excess Ru atom in non-crystalline Si3N4, charge +1, mean over cells by DFT-r2SCAN (remark: a learned potential made the glass; the guest binds to a flaw of the glass in some cells) → Bader atomic charge of Ru at the migration starting point 0.38 e, N↑ − N↓ in the initial state of migration 1 μB, NN distance of Ru (initial state, IS, of the migration path) 2.04 Å, lattice strain energy of the amorphous network before the migration jump 2.30 eV
pristine Ru(0001), butanoic acid adsorbed, 1.01 nm² cell by transition-state theory on optB88-vdW//r2SCAN+rVV10 (remark: not checked against measurements) → Arrhenius activation energy of molecular desorption at 250 °C 1.05 eV, log10 of the molecular desorption rate constant in s⁻¹ at 150 °C 4.7, log10 of the molecular desorption rate constant in s⁻¹ at 250 °C 7.2, log10 of the molecular desorption rate constant in s⁻¹ at 350 °C 8.8, log10 of the molecular desorption rate constant in s⁻¹ at 450 °C 9.9
tetragonal TiBaO3, phosphorus substituting for titanium, in the growth that favours it most, with chemical potentials relative to the elements of -0.32 eV for P and -2.32 eV for Ti by r2SCAN with HSE06 band edges (remark: the perfect host is probably unstable at 0 K; not checked against measurements) → defect formation energy at the valence band maximum (q = +1) -0.82 eV, defect formation energy at the valence band maximum (q = -1) 6.53 eV, E_form (EF at midgap) 0.83 eV
Cl_S defect in a free-standing 1T-HfS2 monolayer by dielectric-dependent range-separated hybrid r2SCAN → thermodynamically stable charge state with the Fermi level at mid-gap 1 e, largest stable q (signed) 1 e, stable charge state, min. 0.00 e
EtI adsorbed on 4H-SiC(0001), with one OH on each top Si atom, coverage 1.02 per nm², intact by RPBE-D3//r2SCAN+rVV10 (remark: not checked against measurements; an idealized termination) → adsorption energy, defined as E(adsorbate/surface) − E(surface) − E(free adsorbate) -0.36 eV
CrF(H2O)5²⁺ (aq), octahedral, quartet by ωB97M-V/SMD//B3LYP-D4 with no outer waters → q_IAO(Cr) 1.63 e, Knizia IAO charge on the ligated F atom -0.63 e, average net charge per water ligand from IAO population analysis 0.20 e, partial charge on the most positive H atom from intrinsic atomic orbital analysis 0.452 e, spin population on Cr 2.89
the reaction W(C2H5)F* → W(C2H5)* + F* on W(110) by r2SCAN+rVV10//rev-vdW-DF2 (remark: the same calculation in rev-vdW-DF2 missed its lab check) → reaction barrier measured from the adsorbed reactant 1.14 eV
otherwise H-terminated Si(110), reaction AlCl3(g) → AlCl2* + Cl* (dissociative adsorption) at two bonded surface atoms (bare Si and bare Si), 1.25 nm² cell by r2SCAN+rVV10 → ZPE(product) − ZPE(separated reactants) 0.04 eV
TiSi2 (Fddd), W on Si's site, rich limits set by the pure elements or spontaneous vacancies, ignoring other compounds by optB86b-vdW on r2SCAN geometries (remark: not checked against measurements) → solution energy of W under Ti-rich conditions, relative to bulk W 1.12 eV, solution energy of W under Si-rich conditions, relative to bulk W 1.95 eV
CH2CH(a) → CH2(a) + CH(a), Al3Sc(111), Al/Sc termination by RPBE//rev-vdW-DF2 → reaction barrier measured from the adsorbed reactant 0.98 eV
gamma-InSe, chlorine interstitial by r2SCAN+rVV10 → distance between Cl and its nearest neighbor In in the +1 charge state 2.50 Å
Si2N2O (Cmc2_1, No. 36), antimony substituting for silicon, in its lowest form at each charge by DFT-r2SCAN (remark: not checked against measurements) → relaxation volume of the defect with charge +1, electron chemical potential at the VBM 6.4 Å³, relaxation volume at charge +1, Fermi level at the bottom of the conduction band 17.0 Å³, slope of defect formation energy vs. (001) biaxial tensile strain, charge state +1, Fermi level at VBM -90 meV/%, first derivative of the defect formation energy with respect to tensile strain, [100] uniaxial stress, q = +1, Fermi level pinned at the top of the valence band -34 meV/%
Bi2Hf (Pnnm, No. 58), r2SCAN structure, axes c < a < b by DFT-r2SCAN (remark: without dispersion, so weakly bound layers or chains may lie too far apart) → areal ballistic conductance for transport normal to the (111) plane 0.109 ×10¹⁵ S/m²
aqueous oxidation of the Ge-H bond of GeH(GeH3)2-H (a cluster model of germanium) by H2O2 with HF, 3 further explicit waters, etchant at 1 mol/L, its parts already together, one-step oxidation by r2SCAN-D4/SMD//B3LYP-D4 (remark: this method missed its lab check; the change with temperature is unreliable; B3LYP-D4 and ωB97M-V disagree, so the saddle may be misplaced; ωB97M-V's barriers for Ge and SiGe are far above those from measured etch rates) → log10 of the per-bond transition state theory rate in s⁻¹ at 80 °C with 1 M preformed etchant complex -0.4
Ti2N (P42/mnm), Al on N's site, rich limits set by the pure elements or spontaneous vacancies, ignoring other compounds by DFT-r2SCAN (remark: not checked against measurements) → solution energy of Al under Ti-rich conditions, relative to bulk Al 3.34 eV, solution energy of Al under N-rich conditions, relative to bulk Al 7.75 eV
polar Pca2₁ ZrO2 with cation-site Nb and anion-site N fractions of 12.5% and 6.25% respectively, stress-free, one quasi-random Zr28Nb4O60N4 cell, uniform polarization reversal with oxygen crossing the cation planes, through Pbcm by r2SCAN+rVV10 → mean anion travel with respect to the cation sublattice 0.686 Å, mean effective charge of an anion over its switching displacement -2.02 e
isolated neutral Ni–Tc atom pair, lowest electronic state found by scalar-relativistic r2SCAN → energy of the highest occupied orbital at an internuclear distance of 0.7 Å -4.25 eV, energy of the highest occupied orbital at an internuclear distance of 0.8 Å -4.47 eV, energy of the highest occupied orbital at an internuclear distance of 0.9 Å -4.54 eV, energy of the highest occupied orbital at an internuclear distance of 1 Å -4.54 eV, energy of the highest occupied orbital at an internuclear distance of 1.1 Å -3.68 eV, energy of the highest occupied orbital at an internuclear distance of 1.2 Å -3.65 eV
the transition state of the gas-phase ligand exchange Ru(C2H5)Cp(CO)2 + AlH3 → RuH(C2H5)(CO)2 + AlH2Cp, singlet path, step 1 of 2 by ωB97X-D3(BJ) → distance between the Al and C atoms that become bonded in the reaction 2.31 Å, Mayer bond order of the new Al–C bond made by the reaction 0.41
third intermediate in the aqueous cleavage of the Si-N bond of Si(NH2)2(OH)-N(SiH3)2 (a cluster model of silicon nitride) by HF, 3 further explicit waters, etchant at 1 mol/L, associative path; at this point: adduct by ωB97M-V/SMD//B3LYP-D4 → Wiberg bond order between the central Si and the leaving N 0.59, central Si atomic charge (IAO) 1.79 e, net atomic charge of the leaving N from IAO population analysis -1.32 e, Wiberg bond index of the newly formed Si–F bond 0.47
AlTi2C (P6_3/mmc, No. 194), B trapped at a vacancy of Ti, B next to 3 C by DFT-r2SCAN → minimum B-C distance 1.65 Å, B offset from the closest perfect-lattice Ti position (a vacancy) 0.94 Å
the gas-phase reaction Ge(iBu)4 → GeH(iBu)3 + Me2C=CH2 by PBE0-D3(BJ) → magnitude of the imaginary vibrational frequency at the first-order saddle point 921 cm-1, TS C-H bond distance (cleaving bond) 1.387 Å, TS Ge-C bond distance (cleaving bond) 2.428 Å, dTS(Ge-H), forming bond 1.724 Å
polar orthorhombic (Pca21) HfO2 with Al on 12.5% of the cation sites, Ge on 6.25% of the cation sites and compensating vacancies on 3.12% of the O sites, stress-free, one quasi-random Hf26Al4Ge2O62 cell, lowest unconstrained path found for polarization reversal in 32 formula units by DFT-PBEsol (remark: not checked against measurements; the polar phase is strongly distorted) → ΔEsw (switching barrier) 24.0 meV per formula unit
PdF2 (Pbca) by RPBE//rev-vdW-DF2 (remark: not checked against measurements; counts from a falsely ferromagnetic state of an element; open d shells are described poorly without a U) → ΔGf(200 °C) from Pd(s) and F2(g, 1 bar), harmonic approximation -0.745 eV per atom, ΔGf(300 °C) from Pd(s) and F2(g, 1 bar), harmonic approximation -0.693 eV per atom, ΔGf(400 °C) from Pd(s) and F2(g, 1 bar), harmonic approximation -0.642 eV per atom
(Ca, Ti)-codoped w-GaN with Ca on 8.33% and Ti on 8.33% of cation sites, stress-free, one quasi-random Ga40Ca4Ti4N48 cell by DFT-HSE06 (remark: not checked against measurements) → piezoelectrically stiffened longitudinal sound velocity along the c axis 7.56 km/s
amorphous Si3N4, surface groups: 4.3 NH2/nm² + 4.3 NH/nm², benzoic acid adsorbed, 1.16 nm² cell, gas at 10 Pa by transition-state theory on rev-vdW-DF2//r2SCAN+rVV10 (remark: not checked against measurements; one patch of a glass that a learned potential made; the slab has a lower form) → log10 θ_mol,eq (fractional, non-reactive) at 250 °C -3.9
amorphous 3:2:1 indium-gallium-zinc oxide, In atom (bonded to 5 O; 3.77 Å from the defect) at an O vacancy holding one H (charge +1; as H on metal; the missing O was bonded to 3 In and 1 Ga; nearest metals Ga at 2.1 Å, In at 2.2 Å, In at 2.3 Å, In at 2.6 Å and Zn at 3.6 Å) by DFT-r2SCAN (remark: not checked against measurements; a learned potential made the glass; without the cell's charged background, about 0.2 eV higher per unit of positive charge; with the core hole its sign may differ) → In 1s binding energy shift without final-state effects, relative to the In average in the defect-free film 0.31 eV, In 1s binding energy shift without final-state effects, relative to the same atom in the absence of the defect 0.03 eV
one He atom on free-standing graphene with a six-atom hole (one ring) by RPBE-D3(0) on r2SCAN+rVV10 geometries (remark: r2SCAN+rVV10 missed its lab check on the few such cases measured) → adsorption energy at the physisorption minimum (negative for binding) -0.028 eV
hydrolysis of the Ge–Te bond in the GeTe cluster model GeH2(OH)-TeGeH3 by H2O in aqueous solution, 3 further explicit waters, in pure water, direct path with no adduct by PBE0-D3(BJ)/SMD//B3LYP-D4 (remark: this method missed its lab check) → Gibbs free energy of the reactant complex relative to the separated reactants at 25 °C 8.5 kJ/mol, ΔG(separated reactants → TS, 25 °C) for concerted Ge–O formation, Ge–Te cleavage and H transfer 60.8 kJ/mol, Gibbs free energy change from the separated reactants to the product complex at 25 °C 47.3 kJ/mol
anosovite-type Ta3N5, gallium substituting for tantalum, on the 8f site with 6 N neighbours at a mean 2.09 Å by DFT-r2SCAN (remark: this charge state isn't settled) → net atomic charge of Ga from Bader analysis, defect charge state +1 1.81 e, net atomic charge of Ga from Bader analysis, defect charge state -2 1.79 e
Pd3LaS4 (Pm-3n, No. 223), r2SCAN structure by LAK + Boltzmann transport with a constant mean free path (remark: the same calculation in r2SCAN missed its lab check; the mean Hall coefficient's sign depends on the scattering that is assumed) → weak-field ordinary Hall coefficient at 295 K 2.76 ×10⁻¹⁰ m³/C
MFM capacitor at 0 V (ferroelectric: tetragonal P4mm BaTiO3 (001), both electrodes: Ir (001)), 17 cation planes thick, ending in BaO, fcc Ir strained to fit the film, abrupt single-domain model, planes counted from the interface that the polarization points away from by r2SCAN+rVV10 (remark: not checked against measurements) → out-of-plane polar displacement of cations relative to anions in cation layer 1 0.52 Å, out-of-plane polar displacement of cations relative to anions in cation layer 2 0.17 Å, out-of-plane polar displacement of cations relative to anions in cation layer 3 0.18 Å, out-of-plane polar displacement of cations relative to anions in cation layer 4 0.18 Å, out-of-plane polar displacement of cations relative to anions in cation layer 5 0.17 Å, out-of-plane polar displacement of cations relative to anions in cation layer 6 0.18 Å
Hf (P63/mmc), dissolved Cu by optB86b-vdW on r2SCAN geometries (remark: the same calculation in r2SCAN missed its lab check on differences between solutes) → equilibrium activation energy for diffusion by the vacancy mechanism, relative to its most stable site 3.00 eV